DFT results

Calculations on the surface step NH3* + O* → NH2* + OH* on an Ru(10-15) slab carrying 8.9 preadsorbed O atoms per nm² (cell cross-section 1.35 nm^2) with optB88-vdW//rev-vdW-DF2 (remark: not checked against measurements; the layer rearranges into a higher form than its reference, and a lower one may exist; the search may have missed a lower arrangement of the layer) yield a reaction energy with each species adsorbed separately of -0.02 eV.